| Crystal | Space group | Case | Method | Electron affinity χ [eV] |
|---|---|---|---|---|
| skutterudite Co2Ge3S3 | - | (01-12) slab, terminated by half a plane of S, with Ge beneath, from the bulk band edges | r2SCAN meta-GGA | 3.97 |
| LaY(AsO4)2 | I-4 | (112) slab, O-terminated, with 2 O beneath, from the bulk band edges | r2SCAN meta-GGA | 2.78 |
| CaNb2O3(PO4)2 | C2/c | (010) slab, terminated by 2 O, with 2 O beneath, from the bulk band edges | HSE06 hybrid DFT | 5.25 |
| Rb2Co3S4 | Ibam | (110) slab, terminated by half a plane of Co, with 2 S and Rb beneath, from the bulk band edges | r2SCAN meta-GGA | 3.53 |